Calculated properties

When Co2 Ga1 Li1 O4 (I-42m) is calculated with r2SCAN (remark: not the ground state), the ΔE$_f$ is -1.6 eV per atom.
We ran PBEsol on K1 Rh1 Se2 (R3m) and found that its ΔE$_f$ is -0.7 eV per atom.
When Al1 As2 Ga2 P1 (I-4m2) (+0.8% (001) biaxial strain) is calculated with HSE06, the calculated smallest valence-to-conduction band gap at the same k-point is 2.111 eV.
When W3MoC4 (Cmm2) is calculated with PET-MAD-S 1.6 (machine-learned potential), the volume is 10 A^3/atom.